We ran r2SCAN+rVV10 on r2SCAN geometries on the recoil ejection of H from the surface of α-quartz SiO2(0001), bare surface closed by siloxane (Si–O–Si) bridges, with HCl added at 7.0 per nm² (kick along the outward normal to the H atom and not to its ligands, which has 1 H-Cl bond to the surface or its ligands and lies 0.05 Å below the highest atom, 1.44 nm² cell at 0 K) (remark: not checked against measurements) and found that its neutral H removal energy at frozen geometry is 4.58 eV. When the recoil ejection of SiH2 from the surface of pristine Si(100) in the p(2×2) buckled-dimer reconstruction after an uptake of 5.1 HBr nm⁻² (whole SiH2 group kicked along the outward surface normal, 2 Si–Si bonds to the surface, group's Si atom 2.05 Å below the topmost atom, 1.18 nm² cell, 0 K) is calculated with r²SCAN (remark: this method missed its lab check on differences between elements' cohesive energies), the frozen-fragment dissociation energy for loss of neutral SiH2 is 5.16 eV. When the recoil ejection of Br from the surface of a-HfO2 with each replaced O exchanged for 2 Br, 0.8 per nm², starting from the bare surface (Br recoil perpendicular to and away from the surface, site 0.40 Å below the outermost atom, 2 Br–Hf surface bonds, cell area 1.19 nm², 0 K) is calculated with PBEsol on r2SCAN geometries (remark: not checked against measurements; a learned potential made the glass), the neutral Br removal energy at frozen geometry is 5.31 eV. We ran PBEsol on r2SCAN geometries on the recoil ejection of GeCl from the surface of initially clean asymmetric-dimer Ge(100)-p(2×2) with Cl added to a coverage of 3.1 × 10¹⁴ atoms/cm² (whole GeCl group kicked along the outward surface normal, 3 Ge–Ge bonds to the surface, group's Ge atom 2.03 Å below the topmost atom, 1.28 nm² cell, 0 K) (remark: the same calculation in r2SCAN missed its lab check on differences between elements' cohesive energies) and found that its frozen-fragment dissociation energy for loss of neutral GeCl is 4.58 eV. When the recoil ejection of MoF from the surface of initially bare Mo(110), then modified (added F: 7.2 per nm²) (kick along the outward normal to the group MoF as a whole with ligands that it shared with its neighbours, which has 10 Mo-Mo, 1 Mo-F and 2 F-Mo bonds to the surface and whose Mo lies 1.40 Å below the highest atom, 0.84 nm² cell at 0 K) is calculated with r²SCAN (remark: this method missed its lab check on differences between elements' cohesive energies), the frozen-fragment dissociation energy for loss of neutral MoF is 8.63 eV. When the recoil ejection of GaCl from the surface of initially bare amorphous InGaZnO4, then with 7.7 HCl per nm² added (kick along the outward normal to the group GaCl as a whole with ligands that it shared with its neighbours, which has 3 Ga-O, 1 Ga-Cl and 1 Cl-Zn bonds to the surface and whose Ga lies 4.11 Å below the highest atom, 1.16 nm² cell at 0 K) is calculated with HSE06 on r2SCAN geometries (remark: not checked against measurements; a learned potential made the glass), the frozen-fragment dissociation energy for loss of neutral GaCl is 8.76 eV. We ran HSE06 on r2SCAN geometries on the recoil ejection of Zn from the surface of adsorbate-free ZnO(10-10) (wurtzite) (Zn recoil perpendicular to and away from the surface, site 0.34 Å below the outermost atom, 3 Zn–O surface bonds, cell area 1.34 nm², 0 K) (remark: not checked against measurements) and found that its neutral Zn removal energy at frozen geometry is 6.75 eV.